1. Cd2Mg2SeS3 (C2): PET-MAD-S 1.6 (machine-learned potential) lowest optical-branch frequency at the BZ center (negative for an imaginary mode) 64.11 1/cm
2. Mg2PbGeP4 (I-4): MACE-MPA-0 (machine-learned potential) lowest optical-branch frequency at the BZ center (negative for an imaginary mode) 75.26 1/cm
3. Ru4Zn2SnGe (P4/mmm): SevenNet-l3i5 (machine-learned potential) lowest optical-branch frequency at the BZ center (negative for an imaginary mode) 72.73 1/cm
4. Fr2AsIBr4 (I4mm), using the Fr2PIBr4 cell parameters: PBEsol lowest optical-branch frequency at the BZ center (negative for an imaginary mode) 26.47 1/cm, average high-frequency dielectric constant 3.896, directionally averaged long-wavelength refractive index 1.974, extraordinary minus ordinary refractive index -0.139
5. SrNiCuZn (R3m): PET-OMat-S (machine-learned potential) lowest optical-branch frequency at the BZ center (negative for an imaginary mode) 67.60 1/cm
6. Ta2NbPt (Fm-3m): rev-vdW-DF2 lowest optical-branch frequency at the BZ center (negative for an imaginary mode) 118.9 1/cm
7. Cu2ZnGeS3Te (Cm), +1.5% [001]/[010] shear strain: SevenNet-l3i5+D3(BJ) (machine-learned potential) lowest optical-branch frequency at the BZ center (negative for an imaginary mode) 59.17 1/cm
8. HfTiMnIr (P4mm): MACE-MPA-0 (machine-learned potential) lowest optical-branch frequency at the BZ center (negative for an imaginary mode) 100.2 1/cm
9. CaZnO2 (P4/mmm): HSE06 lowest optical-branch frequency at the BZ center (negative for an imaginary mode) -244.0 1/cm
10. Zr3ZnC (Pm-3m): HSE03 lowest optical-branch frequency at the BZ center (negative for an imaginary mode) 123.4 1/cm
11. MgScZnSn (F-43m): HISS lowest optical-branch frequency at the BZ center (negative for an imaginary mode) 119.6 1/cm
12. AlBAsSb (Pmm2), -1% biaxial strain in the (001) plane: PBEsol lowest optical-branch frequency at the BZ center (negative for an imaginary mode) 63.89 1/cm, lattice thermal conductivity at 300 K, averaged over x, y and z 40.00 W m-1 K-1, average lattice thermal conductivity of the isotopically pure crystal at 300 K 41.02 W m-1 K-1